Simulation summary

Bi$_{6}$Ga$_{5}$In (space group P3m1, #156) was studied in r²SCAN+rVV10, where its volume per atom equals 32.6 Å³/atom.

Within DFT (LDA), W2CrFe (space group Fm-3m) is found to have an average DOS within approximately ±0.2 eV of the Fermi level of 0.856 states/eV per atom, a spin polarization around the Fermi energy of 36.84 % and a largest on-site spin moment of 1.385 μ_B.

Within DFT-PBEsol, Al$_{3}$GaYN$_{5}$ (space group Imm2, #44) is found to have an average electron effective mass of 0.32 m_0.

Within PET-MAD-S 1.6 (machine-learned potential), Pd$_{3}$YMg$_{2}$ (space group P4/mmm, #123) is found to have a volume per atom of 17.8 Å³/atom.

Within DFT-PBEsol, zinc-blende BeSe (space group F-43m) is found to have an average κ$_{L}$ at 300 K of 110.6 W/m-K and a Tr(κ$_{L}$)/3 at 300 K with zero isotopic mass variance of 266.8 W/m-K.

HfTiSe4 (space group C2/c) was studied in r²SCAN+rVV10, where its volume per atom equals 23.7 Å³/atom.

InSc$_{3}$Hf$_{5}$ (space group Fmm2, #42) was studied in DFT-r2SCAN, where its average DOS within approximately ±0.4 eV of the Fermi level equals 1.179 states/eV per atom, its highest zone-center phonon frequency of the computed cell equals 215.6 1/cm and its mixing enthalpy with respect to I4/mmm Sc$_{8}$In and I4/mmm Hf$_{8}$In equals 43.98 meV atom⁻¹.

Within PET-OMat-S (machine-learned potential), Zr2AuP (space group Amm2) is found to have a minimum optical phonon frequency ω$_{min}$ at the Γ point (imaginary modes negative) of 83.45 1/cm.

SnAuPr (space group P6$_{3}$mc, #186) was studied in PBEsol+SOC, where its calculated E$_{gap}$ equals 0.00 eV.

Within PET-MAD-S 1.6 (machine-learned potential), lithium oxide (space group P4$_{2}$/mnm, #136) (+0.75% uniaxial strain along [100]) is found to have an energy relative to the unstrained structure of 0.050 meV atom⁻¹ and a uniaxial tensile stress (negative in compression) of 0.247 GPa.

In$_{4}$AuCuSc$_{6}$ (space group I4/mmm, #139) (+3% biaxial strain in the (001) plane, other dimensions held) was studied in MACE-MPA-0 (machine-learned potential) (remark: without LO-TO splitting), where its highest-frequency Γ mode without LO–TO splitting equals 185 1/cm.

Within B3PW91, MgCd2HgSSe3 (space group Pm) is found to have a volume per atom of 27.7 Å³/atom.